Calculated properties

* trigonal CaAg2Se2 [P-3m1], cadmium replacing silver, 1/12 substitution: r2SCAN-L calculated largest gap near E_F 0.755 eV, calculated electronic gap between occupied and empty levels 0.000 eV
* trigonal ZrTiAs2 [P-3m1], (11-20) facet, 9.2 Å thick: HSE06 (remark: doubtful: it includes the strain energy of another functional's geometry) surface formation energy 1.52 J/m2
* trigonal Hf3SSe3Te2 [P3m1], neutral sulfur vacancy, periodic cell with 36 atoms: HSE06+D3(BJ) near-Fermi-level density of states (DOS, window half-width ≈ 0.4 eV) 0.199 states/eV per atom
* tetragonal CrFe2Al [P4/mmm]: WC net magnetic moment μ 0.00 μ_B/atom [experimental value: CrFe2Al (L21, Fm-3m): saturation moment per atom = 0.417 μB (4.2 K)]
* monoclinic HfZrTiPd4As4 [Pm], yttrium replacing zirconium, 1/4 substitution: r²SCAN lattice constant a 6.523 Å, unit cell dimension b 3.881 Å, c-axis lattice parameter 7.682 Å, mean distance between the dopant and its 15 nearest neighbours 3.105 Å, change in average atomic volume 0.714 %
* trigonal VW4CN4 [P3m1]: BLYP near-Fermi-level density of states (DOS, window half-width ≈ 0.4 eV) 0.413 states/eV per atom
* triclinic Ta2Mo9 [P-1]: PBEsol (remark: doubtful: it relaxed to a cell whose proportions differ from the given one's by over 8%) E_f -0.10 eV per atom
* Hf2Pd2Te7Cl [Cm], far pair: r2SCAN+rVV10+SOC near-Fermi-level density of states (DOS, window half-width ≈ 0.4 eV) 0.399 states/eV per atom